Simulation summary

Task: estimate the r2SCAN meta-GGA result for cobalt aluminide in Pm3̄m (fully relaxed (001)[100] shear deformation) (remark: run without spin, though a magnetic state lies lower at the highest stress).
Answer: length of the most stretched Co–Al bond at 0% shear strain 2.442 Å, length of the most stretched Co–Al bond at 1.4% shear strain 2.454 Å, length of the most stretched Co–Al bond at 3.5% shear strain 2.472 Å, length of the most stretched Co–Al bond at 7% shear strain 2.503 Å, length of the most stretched Co–Al bond at 10.5% shear strain 2.537 Å and length of the most stretched Co–Al bond at 14% shear strain 2.573 Å